crystal; space group; method; result
In₂Zr₆P₃S₆; R3̄; r²SCAN; magnetic moment 0.00 μB per atom
LiNbO2; P63/mmc; r²SCAN; bulk modulus 160 GPa
CoAl₂; Fd3̄m; r²SCAN; "shear modulus 85 GPa; Young's modulus 212 GPa"
LiCo₃B₂; P6/mmm; r²SCAN; magnetic moment 0.00 μB per atom
Ga₂ZrSe₄; P6₃/mmc; HSE06; "calculated least direct gap 1.88 eV; calculated band gap with spin-orbit coupling 1.02 eV; density 4.61 g/cm³; energy above competing phases 1 meV/atom"
K₄Na₁₄Ba₉O₁₈; C2/m; r2SCAN+rVV10; magnetic moment 0.00 μB per atom
InAlF4; Pnma; r²SCAN; volume 13.6 Å³ per atom
SmZnAsO; R-3m; HSE06; volume 18.3 Å³ per atom